DFT results

r²SCAN+rVV10 gives the (001) triclinic Nb₂Sn₅ surface [P-1] (same facet, different termination) a surface formation energy of 0.69 J m⁻².
r²SCAN+rVV10 predicts that the (100) monoclinic CaN surface [C2/m] (remark: may be polar) has a surface formation energy of 0.81 J m⁻².
r2SCAN meta-GGA predicts that the (0001) hexagonal Rh₇B₃ surface [P6₃mc] has a surface formation energy of 2.12 J m⁻².
r²SCAN+rVV10 predicts that the (0001) surface of Sr2CuO2Br [R-3m] has a surface formation energy of 0.64 J m⁻².
r²SCAN+rVV10 predicts that the (01-11) trigonal BaTlGeH surface [P3m1] (remark: may be polar) has a surface formation energy of 0.79 J m⁻².
r2SCAN meta-GGA gives the (221) B2 CoGa surface [Pm-3m] a surface formation energy of 1.84 J m⁻².
r²SCAN+rVV10 predicts that the (211) simple cubic polonium surface has a surface formation energy of 0.38 J m⁻².
r²SCAN+rVV10 gives the (10-14) rhombohedral CsTaB₆O₁₂ surface [R-3] a surface formation energy of 0.44 J m⁻².
DFT (PBE) predicts that the (11-20) hexagonal BaPt₂ surface [P6/mmm] has a surface formation energy of 1.07 J m⁻².
DFT (PBE) gives the (111) fluorite-type yttrium dihydride surface a surface formation energy of 0.77 J m⁻².
r2SCAN meta-GGA gives the (111) orthorhombic BaNiC₂ surface [Amm2] (without spin polarization) (remark: may be polar) a surface formation energy of 0.84 J m⁻².
r²SCAN+rVV10 gives the (0001) rhombohedral CsCaP surface [R-3m] a surface formation energy of 0.10 J m⁻².
r2SCAN meta-GGA predicts that the (0001) rhombohedral molybdenum dinitride surface [R3m] has a surface formation energy of 0.08 J m⁻².
DFT (PBE) gives the (201) tetragonal Nb₃B₂ surface [P4/mbm] a surface formation energy of 2.80 J m⁻².
r2SCAN meta-GGA gives the (111) rock salt silver(I,III) oxide surface (same facet, different termination) (remark: perhaps lowered by a distortion) a surface formation energy of 1.36 J m⁻².
r2SCAN meta-GGA predicts that the (001) orthorhombic BaLuPt₂ surface [Pmmn] has a surface formation energy of 0.22 J m⁻².
DFT (PBE) predicts that the (010) orthorhombic Ca₂La₇In₃N₃ surface [Cmmm] has a surface formation energy of 0.82 J m⁻².
r2SCAN meta-GGA predicts that the (001) tetragonal SrIr₂Al₂ surface [P4/nmm] has a surface formation energy of 1.28 J m⁻².
r2SCAN meta-GGA predicts that the (110) cubic Er₂Pt surface [Fm-3m] has a surface formation energy of 1.16 J m⁻².
DFT (PBE) predicts that the (010) surface of Pt5In12 [Cmmm] has a surface formation energy of 0.39 J m⁻².
r2SCAN meta-GGA predicts that the (10-11) rhombohedral Sr₂Ir₃Ga surface [R-3m] has a surface formation energy of 1.02 J m⁻².
r2SCAN meta-GGA predicts that the (331) cubic Rh₂TiAl surface [Fm-3m] has a surface formation energy of 2.05 J m⁻².
r2SCAN meta-GGA predicts that the (102) surface of ScPS [Pnma] has a surface formation energy of 0.66 J m⁻².
r²SCAN+rVV10 predicts that the (0001) surface of CaZrO3 [R-3] has a surface formation energy of 1.15 J m⁻².